Computed values

HISS gives WNbMo4 in P-3m1 a volume per atom of 15.8 Å3/atom.
r2SCAN+D4 predicts that SrCaNCl in R3m has a volume per atom of 20.7 Å3/atom.
HSE06 hybrid DFT gives MgZnSn in P63/mmc a calculated band gap of 0.00 eV.
DFT (PBEsol) gives Ti3C in Immm a ρ(300 K) of 56.6 μΩ-cm.
DFT (PBEsol) predicts that CaCdOTe in P6_3mc has a bulk modulus B of 52 GPa.
BEEF-vdW predicts that Zr2CN4 in P-3m1 (remark: without LO-TO splitting) has a highest-frequency Γ mode without LO–TO splitting of 2083 1/cm.
MACE-MPA-0 (machine-learned potential) predicts that Ba3GeS5 in P-43m has a polycrystalline shear modulus in the Voigt-Reuss-Hill approximation of 12.61 GPa, a VRH Young's modulus of 34.27 GPa, a single-crystal elastic constant C11 of 53.57 GPa, a single-crystal elastic constant C12 of 34.06 GPa, a single-crystal elastic constant C44 of 14.96 GPa and a largest normal-mode wavenumber at the simulation cell's Brillouin-zone center of 365.1 1/cm.
HSE06 hybrid DFT predicts that Rb3WO3F3 in R3 (keeping the K3WO3F3 lattice) has a calculated band gap of 6.38 eV.
r2SCAN meta-GGA predicts that Sc3GaN4 in Cmmm (-0.5% biaxial strain in the (010) plane) has a lowest zone-centre optic mode frequency (negative when imaginary) of 90.99 1/cm.
HSE06 hybrid DFT predicts that MoW3O12 in Pm (remark: doubtful: the cell and its end members may not have kept one structure) has a mixing energy relative to WO3 and MoO3 in the Pbcm structure of 2.732 meV/atom.
rigid-ion Morse (force field) predicts that Ba3GeO5 in P-43m has a volume per atom of 19.9 Å3/atom.
HSE06 hybrid DFT gives Fe6Ni3Si2Ge in Imm2 a calculated band gap of 0.00 eV.
PET-OMat-S+D3(BJ) (machine-learned potential) gives PS2 in C2/m (remark: without LO-TO splitting) a highest-frequency Γ mode without LO–TO splitting of 513 1/cm.
r2SCAN+SOC predicts that ZnWO4 in P2/c (+2% uniaxial strain along [010]) has a ΔE vs. the undeformed cell of 1.885 meV/atom and a σ (uniaxial, tension positive) of 2.703 GPa.
rVV10 gives Ta3W6NbNi2 in Immm a mean density of states in a window of roughly ±0.4 eV centred on E_F of 0.832 states/eV per atom.
HSE06 hybrid DFT gives TiPdSi in Pnma a calculated band gap of 0.00 eV.
SevenNet-0 (machine-learned potential) gives Mg3ZnO2S2 in Pmm2 (remark: doubtful: the cell and its end members may not have kept one structure) a mixing energy relative to Mg2OS and Zn2OS in the Pmmn structure of -35.43 meV/atom.
r2SCAN meta-GGA gives Ag5ScF8 in C2/m (remark: doubtful) an orientationally averaged effective hole mass (harmonic average) of 4.919 m_e.
SevenNet-l3i5 (machine-learned potential) predicts that Y2ScInN4 in Cmmm (-2% uniaxial strain along [010]) has a volume per atom of 13.6 Å3/atom.
HSE06 hybrid DFT predicts that CsKLi2Cl4 in Cmmm has a formation energy per atom of -1.75 eV atom⁻¹.
r2SCAN meta-GGA predicts that PdB in Cmcm has a volume per atom of 10.4 Å3/atom.
HSE06 hybrid DFT gives LuSi in Cmcm (remark: without LO-TO splitting) a highest-frequency Γ mode without LO–TO splitting of 367 1/cm.
r2SCAN+SOC gives La2GaSi3 in Pmm2 a mean density of states in a window of roughly ±0.2 eV centred on E_F of 0.538 states/eV per atom.
DFT-LDA gives Hf2CGe in R3m a formation energy per atom of -0.89 eV atom⁻¹.